Simulation summary

| crystal | theory | remark | free energy of adsorption with harmonic vibrational contributions at 200 °C and 10 Pa [eV] | free energy of adsorption with harmonic vibrational contributions at 300 °C and 10 Pa [eV] | free energy of adsorption with harmonic vibrational contributions at 400 °C and 10 Pa [eV] |
|---|---|---|---|---|---|
| adsorbed RuF5 on Al/Ru-terminated RuAl(110) | rev-vdW-DF2 | this method missed its lab check on binding energies | -4.02 | -3.74 | -3.46 |
| C2H4 on the Al-terminated (10-11) surface of Ni2Al3 | r2SCAN+rVV10//rev-vdW-DF2 | the same calculation in rev-vdW-DF2 missed its lab check on binding energies | -0.56 | -0.31 | -0.07 |